Compound & Symmetry & Method & Colour parameter L* & CIE 1976 a* coordinate & b* value & Metric chroma C*$_{ab}$ \\
\hline
Y$_{5}$In$_{4}$Al & P4/mmm & r²SCAN & 82 & 1 & -1 & 1 \\
Rh$_{5}$AgZn$_{6}$ & Immm & r²SCAN & 79 & -1 & 2 & 3 \\
ScPdP & Pnma & r²SCAN & 77 & -2 & 4 & 4 \\
GdCu & Pm-3m & r²SCAN & 71 & 7 & 4 & 8 \\
Pd$_{12}$Ga$_{3}$Sn & P4/mmm & r²SCAN & 85 & 0.00 & 2 & 2 \\
LaCo$_{2}$Si & Cmcm & r²SCAN & 79 & -2 & 7 & 7 \\
Ti2CoCu & P4/mmm & r²SCAN & 71 & 2 & -5 & 6 \\
Zr3RhGa5 & P-62m & r²SCAN & 78 & -3 & 2 & 3 \\
YZn$_{3}$Al & I4mm & r²SCAN & 75 & -1 & -2 & 2 \\
Sc$_{4}$MgCu$_{5}$ & P4/mmm & r²SCAN & 74 & 0.00 & 14 & 14 \\
LaIrAl4 & Pmma & r²SCAN & 80 & 0.00 & 1 & 1 \\
CaMgIr & Pnma & r²SCAN & 78 & 1 & 2 & 2 \\
ScRhGaAl$_{4}$ & P4/mmm & r²SCAN & 77 & 0.00 & 2 & 2 \\
Y$_{3}$MgRh$_{2}$ & P4/mmm & r²SCAN & 71 & 2 & 2 & 2 \\
CoPd3 & I4/mmm & r²SCAN & 86 & 0.00 & 2 & 2 \\
MgHf$_{2}$Au$_{2}$ & P4/mbm & r²SCAN & 79 & 4 & 2 & 5 \\
Y$_{3}$Ni$_{2}$Si$_{2}$ & Immm & r²SCAN & 76 & 0.00 & 13 & 13 \\
La$_{2}$Pd$_{3}$ZnSb$_{4}$ & P$\bar{4}$m2 & r²SCAN & 76 & 1 & 0.00 & 1 \\
MgRuSn$_{4}$ & I4/mcm & r²SCAN & 81 & 0.00 & 3 & 3 \\
LuRuGa$_{2}$ & P2$_{1}$/m & r²SCAN & 77 & -1 & 5 & 5 \\
Ta$_{5}$V & Cmcm & r²SCAN & 82 & -1 & -1 & 1 \\
Rh5Zn2Al & I4/mmm & r²SCAN & 85 & 2 & 2 & 2 \\
Sr4InGe3 & Pmm2 & r²SCAN & 71 & -4 & -4 & 5 \\
ScZrAl2 & Pmmm & r²SCAN & 77 & 0.00 & 3 & 3 \\
Ca$_{2}$AuSi & P2$_{1}$/m & r²SCAN & 77 & -1 & 15 & 15 \\
ScCu4Ga & F-43m & r²SCAN & 87 & 1 & 7 & 7 \\
CaY$_{2}$MgAu$_{4}$ & R$\bar{3}$m & r²SCAN & 74 & 17 & 5 & 17 \\
Ba2MgPt3Sn4 & P-4m2 & r²SCAN & 76 & 0.00 & 16 & 16 \\
TiSiS & P4/nmm & r²SCAN & 74 & 1 & 1 & 2 \\
Ba$_{2}$AgSn$_{7}$ & P$\bar{4}$m2 & r²SCAN & 82 & 1 & 1 & 2 \\
RhPtP & Pcca & r²SCAN & 76 & 1 & 3 & 3 \\
Ba$_{3}$Pt$_{7}$Sn$_{2}$ & R$\bar{3}$m & r²SCAN & 78 & 3 & 7 & 7 \\